SrPd<sub>3</sub>B [Imma] / HSE06 / θ<sub>D</sub> from the mean sound velocity 268.4 K
Ni<sub>2</sub>PtAl<sub>3</sub> [P3m1], -1% biaxial strain parallel to (10-10) / PET-MAD-S 1.6 (machine-learned potential) / volume per atom 13.3 Å³/atom